1. alpha-alumina (R-3c), pair made of silicon on the aluminum site and a vacant aluminum site (SiAl–VAl), charge -1, spin 1/2, about C1 symmetry, nucleus: Al with 6 O at 1.86 to 1.94 Å, 1.89 Å from the atom with the most spin: hybrid DFT (HSE06) quadrupole coupling eQVzz/h of ²⁷Al -3.71 MHz, field-gradient asymmetry η 0.64, net spin on the atom (in its Voronoi cell) -0.005 electrons, net s spin on the atom (in its PAW sphere) -0.002 electrons, net p spin on the atom (in its PAW sphere) -0.004 electrons, net d spin on the atom (in its PAW sphere) -0.001 electrons